DFT results

| Formula | Space group | Case | Method | Remark | Formation energy [eV] | observed |
|---|---|---|---|---|---|---|
| ordered Ge1.5Si1.5N4 | #5 | V_{N}⁰ defect (site 1 of 4), 28-atom cell, from the pure elements | PBEsol+D3(BJ) | doubtful: it includes the strain energy of another functional's geometry | 3.5 | - |
| ordered Hf0.5Zr0.5Se1.5Te0.5 | #156 | V_{Hf}⁰ defect, 24-atom cell, from the pure elements | DFT-LDA | doubtful: it includes the strain energy of another functional's geometry | 4.8 | - |
| Ca2Ge | Fm-3m | neutral Ca interstitial, 48-atom cell, Ge-rich | PET-OMat-S (machine-learned potential) | - | 1.3 | - |
| η-Hf3N2 | R-3m | neutral C interstitial, 35-atom cell, N-rich | r²SCAN | doubtful: it includes the strain energy of another functional's geometry | -1.4 | - |
| Y2PF3 | #65 | V_{P}⁰ defect, 24-atom cell, from the pure elements | DFT-LDA | doubtful: it includes the strain energy of another functional's geometry | 3.4 | - |
| HfTaCN | #160 | V_{N}⁰ defect, 28-atom cell, from the pure elements | rSCAN | doubtful: it includes the strain energy of another functional's geometry | 2.8 | - |
| ordered Sn0.25Si0.75 | #160 | V_{Si}⁰ defect (next to 3 Si and 1 Sn), 28-atom cell, Sn-rich | GGA-PBEsol | - | 1.7 | - |
| niobium disulfide | - | S_{Nb}⁰ defect in a sheet, 36-atom cell, S-rich | DFT-LDA | doubtful: it includes the strain energy of another functional's geometry | 0.6 | - |
| SrIn2P2 | P63/mmc | neutral P vacancy, 30-atom cell, from the pure elements | DFT-LDA | doubtful: it includes the strain energy of another functional's geometry | 2.5 | - |
| AlB2-type tantalum diboride | #191 | B_{i}⁰ defect, 24-atom cell, B-rich | SevenNet-0 (machine-learned potential) | - | 3.3 | - |
| scandium tantalate | #109 | V_{O}⁰ defect (next to 2 Sc and 1 Ta), 36-atom cell, from the pure elements | MACE-MPA-0 (machine-learned potential) | - | 5.2 | - |
| In3Al3PAs5 | #25 | V_{As}⁰ defect (site 5 of 5), 24-atom cell, from the pure elements | GGA-PBE | - | 3.6 | - |
| Cd5ZnS2Se4 | #156 | Zn_{i}⁰ defect, 36-atom cell, from the pure elements | GGA-PBEsol | - | 1.7 | - |
| defect chalcopyrite CdAl2Te4 | - | Te_{Al}⁰ defect (site 1 of 2), 35-atom cell, from the pure elements | GGA-PBE | - | 2.7 | - |
| fcc platinum | - | V_{Pt}⁰ defect, 27-atom cell, from the pure elements | MEAM (force field) | - | 1.5 | Pt (fcc, Fm-3m): vacancy formation energy 1.51 eV |
| ordered Sn0.1Ge0.2Si0.7 | #8 | F_{i}⁰ defect, 30-atom cell, from the pure elements | SevenNet-l3i5 (machine-learned potential) | - | -2.1 | - |
| Ni4InSb | #187 | V_{Ni}⁰ defect (next to 2 In, 6 Ni and 3 Sb), 36-atom cell, from the pure elements | PET-OMat-S (machine-learned potential) | - | -0.2 | - |
| Ge2Si3 | Cm | neutral Si vacancy (site 3 of 6), 30-atom cell, Si-rich | DFT-LDA | doubtful: it includes the strain energy of another functional's geometry | 3.5 | - |
| ordered YTa0.5Nb0.5O4 | #5 | V_{Y}⁰ defect (site 1 of 2), 24-atom cell, from the pure elements | r²SCAN | - | 15.8 | - |
| MgAl3B8 | #47 | C_{i}⁰ defect, 48-atom cell, from the pure elements | PET-OMat-S (machine-learned potential) | - | 2.9 | - |
| GeSb2Te4 | R-3m | neutral Sb vacancy, 28-atom cell, from the pure elements | DFT-LDA | doubtful: it includes the strain energy of another functional's geometry | 1.1 | - |
| PbBi2ZrO6 | #146 | V_{Bi}⁰ defect (site 1 of 2), 30-atom cell, from the pure elements | WC | doubtful: it includes the strain energy of another functional's geometry | 3.7 | - |
| Sr2HfO4 | #138 | V_{O}⁰ defect (site 3 of 3), 28-atom cell, from the pure elements | MACE-MPA-0+D3(BJ) (machine-learned potential) | - | 7.0 | - |
| InGaMgO4 | #160 | In_{Ga}⁰ defect, 28-atom cell, from the pure elements | GGA-PBE | - | 1.3 | - |
| ordered Zr0.5Ti0.5Si | #31 | Si_{i}⁰ defect, 32-atom cell, from the pure elements | DFT-LDA | doubtful: it includes the strain energy of another functional's geometry | 2.8 | - |
| ordered MoS0.75SeTe0.25 | #8 | Te_{Se}⁰ defect (site 4 of 4), 24-atom cell, from the pure elements | optB88-vdW | - | 0.7 | - |
| Si6Ge5Sn | #1 | V_{Si}⁰ defect (site 3 of 6), 24-atom cell, from the pure elements | rSCAN | doubtful: it includes the strain energy of another functional's geometry | 2.1 | - |
| mercurous sulfate | #13 | V_{S}⁰ defect, 28-atom cell, from the pure elements | rev-vdW-DF2 | - | 8.0 | - |
| Na3Cl2I | P-3m1 | neutral H interstitial, under +2.4% of biaxial strain in the (0001) plane (on the ordered crystal's own axes), 24-atom cell, from the pure elements | GGA-PBEsol | doubtful: it includes the strain energy of another functional's geometry | 2.0 | - |
| mullite-type Bi2Al4O9 | - | V_{O}⁰ defect (site 3 of 4), 30-atom cell, from the pure elements | r²SCAN | doubtful: it includes the strain energy of another functional's geometry | 5.2 | - |
| Au3Ag3Sn2 | Amm2 | neutral Au-on-Sn antisite (site 1 of 2), 32-atom cell, from the pure elements | GGA-PBE | doubtful | -0.1 | - |
| SnSi5C4Ge2 | P3m1 | neutral Sn-on-Si antisite (site 3 of 5), 36-atom cell, from the pure elements | GGA-PBE | - | 1.8 | - |